Calculations on Ca2Ni3RhSb4 (P-4m2, no. 115) with DFT-r2SCAN yield an imaginary dielectric function ε2 (interband only) at 3 eV of 8.7 and an imaginary dielectric function ε2 (interband only) at 5 eV of 7.3.
With DFT-r2SCAN, we obtain for W2AlB2 (P4/mbm, no. 127) an imaginary dielectric function ε2 (interband only) at 0.5 eV of 11, an imaginary dielectric function ε2 (interband only) at 0.75 eV of 8.4, an imaginary dielectric function ε2 (interband only) at 1 eV of 9.0, an imaginary dielectric function ε2 (interband only) at 1.25 eV of 9.6, an imaginary dielectric function ε2 (interband only) at 1.5 eV of 9.5 and an imaginary dielectric function ε2 (interband only) at 2 eV of 12.
With DFT-r2SCAN, we obtain for In2Ga9Al (P4/mmm, no. 123) an imaginary dielectric function ε2 (interband only) at 0.5 eV of 259, an imaginary dielectric function ε2 (interband only) at 0.75 eV of 150, an imaginary dielectric function ε2 (interband only) at 1 eV of 88, an imaginary dielectric function ε2 (interband only) at 1.25 eV of 62, an imaginary dielectric function ε2 (interband only) at 1.5 eV of 42 and an imaginary dielectric function ε2 (interband only) at 2 eV of 23.
Calculations on Tl2CrBr4 (I4/mmm, no. 139) with r²SCAN+U+rVV10 yield an imaginary dielectric function ε2 (interband only) at 3 eV of 0.58 and an imaginary dielectric function ε2 (interband only) at 5 eV of 5.7.
Calculations on Ti4CBi2N (P-3m1, no. 164) with DFT-r2SCAN yield an imaginary dielectric function ε2 (interband only) at 0.5 eV of 41, an imaginary dielectric function ε2 (interband only) at 0.75 eV of 41, an imaginary dielectric function ε2 (interband only) at 1 eV of 38, an imaginary dielectric function ε2 (interband only) at 1.25 eV of 32, an imaginary dielectric function ε2 (interband only) at 1.5 eV of 25 and an imaginary dielectric function ε2 (interband only) at 2 eV of 17.
With DFT-r2SCAN, we obtain for Ta4BSe5 (C2/m, no. 12) an imaginary dielectric function ε2 (interband only) at 3 eV of 9.3 and an imaginary dielectric function ε2 (interband only) at 5 eV of 11.
Calculations on Ti2Ir5Ge (Pbam) with DFT-r2SCAN yield an imaginary dielectric function ε2 (interband only) at 3 eV of 38 and an imaginary dielectric function ε2 (interband only) at 5 eV of 12.
With DFT-r2SCAN, we obtain for Hf2Nb2Pd (I4/mmm) an imaginary dielectric function ε2 (interband only) at 3 eV of 15 and an imaginary dielectric function ε2 (interband only) at 5 eV of 13.
With DFT-r2SCAN, we obtain for Nb2VAlB8 (P6/mmm, no. 191) an imaginary dielectric function ε2 (interband only) at 3 eV of 18 and an imaginary dielectric function ε2 (interband only) at 5 eV of 9.1.
With DFT-r2SCAN, we obtain for AgAu4Zn5 (P4/mmm) an imaginary dielectric function ε2 (interband only) at 0.5 eV of 47, an imaginary dielectric function ε2 (interband only) at 0.75 eV of 23, an imaginary dielectric function ε2 (interband only) at 1 eV of 8.1, an imaginary dielectric function ε2 (interband only) at 1.25 eV of 4.6, an imaginary dielectric function ε2 (interband only) at 1.5 eV of 3.4 and an imaginary dielectric function ε2 (interband only) at 2 eV of 9.0.
With r²SCAN+rVV10, we obtain for Ca4Ru (Ibam, no. 72) an imaginary dielectric function ε2 (interband only) at 0.5 eV of 37, an imaginary dielectric function ε2 (interband only) at 0.75 eV of 27, an imaginary dielectric function ε2 (interband only) at 1 eV of 18, an imaginary dielectric function ε2 (interband only) at 1.25 eV of 14, an imaginary dielectric function ε2 (interband only) at 1.5 eV of 12 and an imaginary dielectric function ε2 (interband only) at 2 eV of 9.7.
With DFT-r2SCAN, we obtain for Ti3Ir3Ge2Si (P-62m, no. 189) an imaginary dielectric function ε2 (interband only) at 3 eV of 17 and an imaginary dielectric function ε2 (interband only) at 5 eV of 9.4.